DFT results

Within DFT-r2SCAN, the F–Si complex (F_O–Si_Hf) in hafnium zirconate (Pc, #7) (polar orthorhombic phase, Hf and Zr in alternate (001) planes, charge +1, at a 3-fold site of O, C1 symmetry, local vibrational mode: the 3rd highest of 3, mostly of atoms other than the defect's Si and F) (remark: its lab check passed, but had no case like this) is found to have a harmonic wavenumber of 851 cm-1 and a harmonic wavenumber (³⁰Si in place of ²⁸Si at the defect's Si) of 850 cm-1.
Within PBEsol at r2SCAN's lattice, the Be–Fe complex (Be_Ga–Fe_Ga) in beta-gallia (charge +1, at a 4-fold site of Ga and a 6-fold site of Ga, C1 symmetry, local vibrational mode: the 2nd highest of 2) (remark: its lab check passed, but had no case like this; may lie within the host's longitudinal optical band) is found to have a harmonic wavenumber of 847 cm-1.
Within r2SCAN+rVV10, the band of the symmetric N-H stretch of hydrogen-bonded NH2 bonded to Si (one mode per cell) at the reacting site after the step N-H* + Ru(EtCp)(dmpd) → N-Ru(EtCp)* + Hdmpd (dmpd = 2,4-dimethylpentadienyl) on β-Si3N4(0001) with 6.0 NH2 and 6.0 NH per nm² (1.5 nm² cell) (remark: such values missed their lab check in r2SCAN+rVV10; the product may have lower forms) is found to have a harmonic wavenumber of 3421 cm-1 and a harmonic wavenumber with D in place of H of 2477 cm-1.
Within r2SCAN+rVV10, the band of the Si-O stretch of OH bonded to Si (mixed with the bend of OH bonded to Si; motion of the slab's own bonds; 9 modes per cell) at the reacting site before the step O-H* + Hf(OMe)4 → O-Hf(OMe)3* + MeOH on low-cristobalite SiO₂(101) (single-silanol coverage: 4.9 nm⁻²) (1.6 nm² per periodic cell) (remark: such values missed their lab check in r2SCAN+rVV10) is found to have a harmonic wavenumber (intensity-weighted mean) of 920 cm-1 and a harmonic wavenumber with D in place of H of 866 cm-1.
Within DFT-r2SCAN, the C–F complex (C_Ge–Fᵢ) in germanium-I (at the measured lattice, charge -1, C2v symmetry, local vibrational mode: the 2nd highest of 3) (remark: the cell may be too small) is found to have a harmonic wavenumber of 525 cm-1, a harmonic wavenumber (64-site cell, one k-point) of 542 cm-1 and a harmonic wavenumber (¹³C in place of ¹²C at the defect's C) of 506 cm-1.
The band of the Hf-O stretch of O bonded to Hf and two La (one mode per cell) at the reacting site after the step HfCl4 → HfCl3* + Cl* on clean h-La₂O₃(0001) surface (1.2 nm² per periodic cell) was studied in rev-vdW-DF2 (remark: such values missed their lab check in r2SCAN+rVV10; other bonds also changed, which the equation doesn't show; the product may have lower forms), where its harmonic wavenumber equals 670 cm-1.
The Cd–Si complex (Cd_In–Si_In) in zincblende indium monophosphide (F4̄3m, #216) (charge 0, Cs symmetry, local vibrational mode: the 3rd highest of 8 found about its light atoms) was studied in PBEsol at r2SCAN's lattice (remark: further local modes may be missing), where its harmonic wavenumber (64-site cell, one k-point) equals 393 cm-1.
Within DFT-PBEsol, the band of the symmetric Zr-O stretch of OH bonded to In and Zr (one mode per cell) at the reacting site after the step O-ZrCl3* + H2O → O-ZrCl2(OH)* + HCl (earlier: ZrCl4 binds at O-H and loses Cl as HCl) on amorphous InGaZnO₄ surface carrying 6.9 × 10¹⁴ OH/cm² (1.2 nm² per periodic cell) (remark: such values missed their lab check in r2SCAN+rVV10; one small patch, and a learned potential made the glass; other bonds also changed, which the equation doesn't show; the product may have lower forms; less sure, as it couples to atoms that were held) is found to have a harmonic wavenumber of 560 cm-1.
Within DFT-r2SCAN, the Al–W complex (Al_In–W_In) in bixbyite indium sesquioxide (charge +3, C1 symmetry, further mode above the host's phonon bands: the 2nd highest of 3, largest on an O with 1 W, 2 In, 4 O and 1 Al as neighbours) is found to have a harmonic wavenumber of 696 cm-1.
Within rev-vdW-DF2, the band of the Mo-O stretch of O bonded to Mo (one mode per cell) at the reacting site before the step MoO2Cl* → MoO2* + Cl* (earlier: MoO2Cl2 dissociates at its bond to Cl) on bare anatase TiO₂(101) (1.2 nm² per periodic cell) (remark: such values missed their lab check in r2SCAN+rVV10) is found to have a harmonic wavenumber of 1005 cm-1.
The band of the umbrella of CH3 bonded to C (mixed with the antisymmetric deformation of CH3 bonded to C; the higher in wavenumber of 2 such; one mode per cell) at the reacting site before the step Et* + H* → C2H6 (earlier: C2H6 dissociates at a bond to H) on bare molybdenum (110) substrate (1.1 nm² per periodic cell) was studied in rev-vdW-DF2 (remark: such values missed their lab check in r2SCAN+rVV10), where its harmonic wavenumber equals 1526 cm-1.
The band of the Si-N stretch of NH bonded to Hf and Si (one mode per cell) at the reacting site after the step N-H* + Hf(NEtMe)4 → N-Hf(NEtMe)3* + HNEtMe on Si(100)-(2×1), with one NH2 and one H on each dimer, and every NH2 on the same side of the row (1.2 nm² cell) was studied in rev-vdW-DF2 (remark: the product may have lower forms), where its harmonic wavenumber equals 827 cm-1.